## CuNaS3Zr (space group Cmcm, orthorhombic)
r2SCAN+SOC results
remark: The undoped crystal's own electrons and holes change the coefficient by 10 μV/K or more up to 10¹⁸ per cm³ at 600 K and up to 10¹⁹ at 900 K, and the second set's often at heavier doping and lower temperature too. Those values hang on the gap, and on giving electrons and holes the same relaxation time. r2SCAN usually makes a gap too narrow. HSE06 gives these bands a gap of 1.40 eV
thermoelectric power of the undoped crystal at 900 K: 3 uV/K

## Ba3Mg2Ga4 (space group C2/m)
r2SCAN results
intraband plasma frequency: 2.22 eV
rms Fermi velocity ⟨v_F²⟩^(1/2): 3.52 ×10⁵ m/s
interconnect figure of merit ρλ: 38.2 ×10⁻¹⁶ Ω m²
min. plasma freq.: 1.66 eV
maximum plasma frequency: 2.56 eV
figure of merit ρλ along the optimal transport axis: 25.7 ×10⁻¹⁶ Ω m²

## CaO6Sr2W (space group P2_1/c, monoclinic), hole-type charge carriers
r2SCAN+SOC results
remark: The holes are so heavy that they may hop rather than move in bands, which the calculation assumes
peak relaxation-time-normalized power factor at 300 K: 11 ×10¹⁰ W/(m K² s)
peak relaxation-time-normalized power factor at 600 K: 12 ×10¹⁰ W/(m K² s)
peak relaxation-time-normalized power factor at 900 K: 14 ×10¹⁰ W/(m K² s)

## As4AuCu3Sr2 (space group P-4m2, tetragonal)
r2SCAN results
principal component of the electric field gradient at the gold site: -0.67 ×10²¹ V/m²
asymmetry parameter η of the Au EFG tensor: 0.00

## AuCrS2 (space group R3m, rhombohedral)
r2SCAN results
principal component of the electric field gradient at the gold site: -22.6 ×10²¹ V/m²
asymmetry parameter η of the Au EFG tensor: 0.00
Au quadrupolar coupling magnitude: 298 MHz
max. NQR freq. (Au): 149 MHz

## Ba4Ga2O (space group P21/m)
r2SCAN+rVV10 results
E_f: -1.03 eV atom⁻¹

## barium magnesium tantalate (Ba3MgTa2O9) (space group P-3m1, trigonal), Fe substituting for Mg, Δμ at the growth limit of lowest defect ΔH_f
r2SCAN with HSE06 band edges results
remark: further charges may be stable
formation energy at the VBM for charge state +4: -5.43 eV
formation energy at the VBM for charge state +3: -5.61 eV
formation energy at the VBM for charge state 0: 0.00 eV

## a-Si4N2O5, antisite Si on the O site, average over sites, Fermi level at the valence band maximum, with elemental Si and the O2 molecule as reference states
r2SCAN results
remark: the same calculation in HSE06 failed its lab check in oxides; a learned potential made the glass
defect formation energy E_f in the +2 charge state: 5.88 eV
defect formation energy E_f in the +1 charge state: 6.45 eV
defect formation energy E_f in the 0 charge state: 7.59 eV
defect formation energy E_f in the -1 charge state: 10.57 eV
defect formation energy E_f in the -2 charge state: 14.50 eV

## PSiZn (space group C2/m, monoclinic)
HSE06+SOC results
S (undoped, τ ∝ 1/DOS, 300 K): -98 uV/K

## IrLaZr (space group P4/nmm, tetragonal), Mössbauer hyperfine parameters of 193Ir
r2SCAN results
quadrupole splitting (QS) at the Ir site: 3.13 mm/s
principal component of the electric field gradient at the iridium site: 20.3 ×10²¹ V/m²
asymmetry parameter η of the Ir EFG tensor: 0.00

## Sc2MgMnC (space group P4/mmm)
r2SCAN+SOC results
MAE/V: -0.16 MJ/m³
E_MCA: -0.083 meV per magnetic atom

## P2PdSi3 (space group P1, triclinic)
HSE06+SOC results
S (undoped, third-best conducting axis, 900 K): 14 uV/K

## Bi2GeTe4(0001)/WSe2(0001) stack
r2SCAN+rVV10 with HSE06 band edges results
remark: this method missed its lab check
valence band lineup (Bi2GeTe4 measured from WSe2): -0.04 eV
conduction band lineup (Bi2GeTe4 measured from WSe2): -1.32 eV

## Nb2PtRh (space group I4/mmm, tetragonal)
r2SCAN results
principal component of the electric field gradient at the niobium site: -0.92 ×10²¹ V/m²
Nb quadrupolar coupling magnitude: 7.10 MHz
max. NQR freq. (Nb): 1.18 MHz
principal component of the electric field gradient at the platinum site: -2.60 ×10²¹ V/m²
asymmetry parameter η of the Pt EFG tensor: 0.00

## AuLaSb2 (space group P4/nmm, tetragonal)
PET-MAD, Reuss's bound at 300 K, on a structure that the potential relaxed and DFT didn't results
bulk modulus B_0: 60 GPa

## Cu2Se3SnTeZn (space group Cm, monoclinic)
GW (G0W0 from HSE06) results
calculated band gap: 0.77 eV

## B3IrMo3 (space group Cmcm, orthorhombic), Mössbauer hyperfine parameters of 193Ir
r2SCAN results
quadrupole splitting (QS) at the Ir site: -0.75 mm/s
principal component of the electric field gradient at the iridium site: -4.65 ×10²¹ V/m²
asymmetry parameter η of the Ir EFG tensor: 0.55

## AgFeO8Se2 (space group C2/m, monoclinic)
r2SCAN+SOC results
m_L(Fe) with the spin axis along [−0.75 −0.11 1]: 0.019 Bohr magnetons
m_L(Ag) with the spin axis along [0.98 0.92 1]: 0.002 Bohr magnetons
m_L(Fe) with the spin axis along [0.98 0.92 1]: 0.017 Bohr magnetons

## AuPt2Sr2 (space group Immm, orthorhombic)
r2SCAN results
principal component of the electric field gradient at the platinum site: 33.2 ×10²¹ V/m²
asymmetry parameter η of the Pt EFG tensor: 0.65

## C14H13AuClN3 (space group P-1, triclinic), Mössbauer hyperfine parameters of 197Au
r2SCAN+rVV10 results
quadrupole splitting (QS) at the Au site: -6.90 mm/s
principal component of the electric field gradient at the gold site: -65.0 ×10²¹ V/m²
asymmetry parameter η of the Au EFG tensor: 0.08

## Al2AuSr (space group Cmcm, orthorhombic), Mössbauer hyperfine parameters of 197Au
r2SCAN results
quadrupole splitting (QS) at the Au site: -1.26 mm/s
principal component of the electric field gradient at the gold site: -10.6 ×10²¹ V/m²
asymmetry parameter η of the Au EFG tensor: 0.86

## RbY6C2Br12 (space group P-1)
r2SCAN+rVV10 results
volume: 29.1 A^3/atom

## KAgIBr6 (space group P1)
r2SCAN+rVV10 shifted to the HSE06 gap results
direct optical absorption coefficient α at λ = 589 nm: 6.2 per μm

## Ca2Ir3AuGa4 (space group P-4m2)
r2SCAN results
principal component of the electric field gradient at the gold site: 25.4 ×10²¹ V/m²
asymmetry parameter η of the Au EFG tensor: 0.00